Simulation summary

crystal & space group & case & theory & remark & result & expt. \\
\hline
trigonal Mg$_2$CdZnO$_4$ & P3m1 & under an applied pressure of 6 GPa & DFT (LDA) & - & lowest Γ-point phonon frequency excluding acoustic modes (imaginary reported as negative) 48.42 cm-1 & - \\
hexagonal LaSb$_2$As$_3$ & P$\bar{6}$m2 & - & DFT (LDA) & - & lowest Γ-point phonon frequency excluding acoustic modes (imaginary reported as negative) 23.06 cm-1 & - \\
trigonal Pt$_7$Ge$_2$Si$_2$ & P3m1 & - & SevenNet-l3i5 (machine-learned potential) & - & lowest Γ-point phonon frequency excluding acoustic modes (imaginary reported as negative) -48.65 cm-1 & - \\
monoclinic BaCaZr$_2$O$_6$ & Pm & - & SevenNet-l3i5 (machine-learned potential) & - & lowest Γ-point phonon frequency excluding acoustic modes (imaginary reported as negative) 63.17 cm-1 & - \\
hexagonal LiBaBi & P$\bar{6}$2m & - & DFT-PBE & - & lowest Γ-point phonon frequency excluding acoustic modes (imaginary reported as negative) 41.17 cm-1 & - \\
tetragonal Ba$_3$HfO$_5$ & I4/mcm & - & SevenNet-0 (machine-learned potential) & - & lowest Γ-point phonon frequency excluding acoustic modes (imaginary reported as negative) -101.2 cm-1 & - \\
tetragonal NaGa$_4$ & I4/mmm & -3.6% biaxial strain in (001), no Poisson relaxation & MACE-MPA-0 (machine-learned potential) & - & lowest Γ-point phonon frequency excluding acoustic modes (imaginary reported as negative) 48.12 cm-1 & - \\
wurtzite gallium antimonide & P6$_3$mc & under uniaxial strain of -0.5% in the [11$\bar{2}$0] direction & DFT-PBEsol & - & lowest Γ-point phonon frequency excluding acoustic modes (imaginary reported as negative) 37.30 cm-1 & - \\
Cu3Sc2AlO6 & C2/m & - & DFT-PBE & - & lowest Γ-point phonon frequency excluding acoustic modes (imaginary reported as negative) 59.00 cm-1 & - \\
indium phosphide (InP) & - & -1.5% biaxial strain parallel to (001) & DFT-PBEsol & - & lowest Γ-point phonon frequency excluding acoustic modes (imaginary reported as negative) 302.2 cm-1 & - \\
monoclinic CaZn$_3$O$_4$ & C2/m & - & rigid-ion Morse (force field) & - & lowest Γ-point phonon frequency excluding acoustic modes (imaginary reported as negative) 126.8 cm-1 & - \\
trigonal SnSi$_2$CGe$_2$ & P3m1 & - & PET-MAD-S 1.6+D3(BJ) (machine-learned potential) & - & lowest Γ-point phonon frequency excluding acoustic modes (imaginary reported as negative) 70.36 cm-1 & - \\
γ-copper(I) bromide & - & +1% biaxial strain parallel to (111) & PET-MAD-S 1.6 (machine-learned potential) & - & lowest Γ-point phonon frequency excluding acoustic modes (imaginary reported as negative) 130.3 cm-1 & - \\
SrFe2TiO6 & P4/mmm & - & CHGNet 0.3.0 (machine-learned potential) & - & lowest Γ-point phonon frequency excluding acoustic modes (imaginary reported as negative) -332.3 cm-1 & - \\
tetragonal ordered Zr$_{0.5}$Ti$_{0.5}$O$_2$ & I$\bar{4}$m2 & - & DFT-PBE & - & lowest Γ-point phonon frequency excluding acoustic modes (imaginary reported as negative) -168.8 cm-1 & - \\
In2Ga2P3Sb & Pm & - & SevenNet-0 (machine-learned potential) & - & lowest Γ-point phonon frequency excluding acoustic modes (imaginary reported as negative) 41.03 cm-1 & - \\
tetragonal ordered CdTe$_{0.5}$S$_{0.5}$ & P$\bar{4}$m2 & - & PET-OMAD-S (machine-learned potential) & - & lowest Γ-point phonon frequency excluding acoustic modes (imaginary reported as negative) 40.03 cm-1 & - \\
cubic CoAu$_3$ & Pm$\bar{3}$m & - & PET-OMat-S (machine-learned potential) & not the ground state & lowest Γ-point phonon frequency excluding acoustic modes (imaginary reported as negative) 73.00 cm-1 & - \\
Cd3SSeTe & P3m1, no. 156 & biaxially strained by +1.5% in the (0001) plane & PET-OMat-S (machine-learned potential) & - & lowest Γ-point phonon frequency excluding acoustic modes (imaginary reported as negative) 28.02 cm-1 & - \\
rhombohedral Al$_5$N$_2$PAs$_2$ & R3m & - & PET-OMAD-S (machine-learned potential) & - & lowest Γ-point phonon frequency excluding acoustic modes (imaginary reported as negative) 47.18 cm-1 & - \\
rhombohedral AuCrO$_2$ & R$\bar{3}$m & - & SevenNet-l3i5 (machine-learned potential) & not the ground state & lowest Γ-point phonon frequency excluding acoustic modes (imaginary reported as negative) 104.1 cm-1 & - \\
Sr2ScNbO6 & Pmm2 & on the lattice of Ba2ScNbO6 & DFT-PBEsol & - & lowest Γ-point phonon frequency excluding acoustic modes (imaginary reported as negative) -153.0 cm-1; mean high-frequency relative permittivity 4.897; orientationally averaged refractive index in the long-wavelength limit 2.213 & - \\
SnSi3 & P-3m1 & -1.5% biaxial strain in the (10-10) plane, other dimensions held & GFN1-xTB (tight binding) & - & lowest Γ-point phonon frequency excluding acoustic modes (imaginary reported as negative) -26.01 cm-1 & - \\
rhombohedral InAlNSb & R3m & - & PET-OMat-S (machine-learned potential) & - & lowest Γ-point phonon frequency excluding acoustic modes (imaginary reported as negative) 68.36 cm-1 & - \\
tetragonal Al$_2$ScInN$_4$ & I$\bar{4}$m2 & - & PET-MAD-S 1.6+D3(BJ) (machine-learned potential) & - & lowest Γ-point phonon frequency excluding acoustic modes (imaginary reported as negative) -99.04 cm-1 & - \\
orthorhombic hafnium germanate (HfGeO$_4$) & Cmmm & - & DFT-PBEsol & - & lowest Γ-point phonon frequency excluding acoustic modes (imaginary reported as negative) 132.1 cm-1; mean high-frequency relative permittivity 4.688; orientationally averaged refractive index in the long-wavelength limit 2.165 & - \\
trigonal InAl$_2$Sb$_2$As & P3m1 & - & SevenNet-l3i5 (machine-learned potential) & - & lowest Γ-point phonon frequency excluding acoustic modes (imaginary reported as negative) 39.79 cm-1 & - \\
monoclinic PtNi$_4$Zn$_5$ & C2/m & - & PET-OMat-S (machine-learned potential) & - & lowest Γ-point phonon frequency excluding acoustic modes (imaginary reported as negative) 70.78 cm-1 & - \\
rhombohedral NiBi$_2$PbO$_6$ & R3 & - & MACE-MPA-0 (machine-learned potential) & - & lowest Γ-point phonon frequency excluding acoustic modes (imaginary reported as negative) 79.94 cm-1 & - \\
3C-aluminum nitride & - & +1.5% biaxial strain parallel to (111) & DFT-PBEsol & - & lowest Γ-point phonon frequency excluding acoustic modes (imaginary reported as negative) 623.4 cm-1; mean high-frequency relative permittivity 4.691; orientationally averaged refractive index in the long-wavelength limit 2.166; birefringence (n$_e$ − n$_o$) -0.015 & unstrained AlN (wurtzite, P63mc): refractive index = 2.15 (300 K, infrared); unstrained AlN (zinc blende, F-43m): electronic permittivity = 4.2 \\
trigonal ordered AlAs$_{0.5}$Sb$_{0.5}$ & P3m1 & under uniaxial strain of +3% in the [1$\bar{1}$00] direction & DFT-PBE & - & lowest Γ-point phonon frequency excluding acoustic modes (imaginary reported as negative) 48.27 cm-1 & - \\
orthorhombic ordered Mg$_{0.5}$Zn$_{0.5}$O & Cmmm & -1.6% biaxial strain parallel to (001) & DFT-PBE & - & lowest Γ-point phonon frequency excluding acoustic modes (imaginary reported as negative) 68.82 cm-1 & - \\